First-principles data

2H-Ag, strained +0.75% in shear between [11-20] and [0001] by r2SCAN meta-GGA (remark: without LO-TO splitting) → highest optical phonon frequency at Γ 161 1/cm
ZnTeO4 (P2/c), at 12 GPa by PET-OMat-S+D3(BJ) (machine-learned potential) (remark: without LO-TO splitting) → highest optical phonon frequency at Γ 811 1/cm
Zn2CdSe2Te (Cmc21, no. 36) by DFT (PBEsol) (remark: without LO-TO splitting) → highest optical phonon frequency at Γ 215 1/cm
NbAuAl2 intermetallic (P4/mmm, no. 123), biaxially strained by -2% in the (100) plane by r2SCAN meta-GGA (remark: without LO-TO splitting) → highest optical phonon frequency at Γ 353 1/cm
lanthanum palladium aluminum germanide LaPdAl4Ge2 (R-3m, no. 166) by r2SCAN meta-GGA (remark: without LO-TO splitting) → highest optical phonon frequency at Γ 299 1/cm
ordered Nb0.5Ta0.5SiC2 (P3m1, no. 156) by DFT (PBEsol) (remark: without LO-TO splitting) → highest optical phonon frequency at Γ 711 1/cm
Fe7Al2 intermetallic (P-3m1, no. 164), biaxially strained by +1.2% in the (0001) plane by DFT (PBEsol) (remark: without LO-TO splitting) → highest optical phonon frequency at Γ 359 1/cm
Sc2SnO5 (Cmc21) by r2SCAN meta-GGA (remark: without LO-TO splitting) → highest optical phonon frequency at Γ 696 1/cm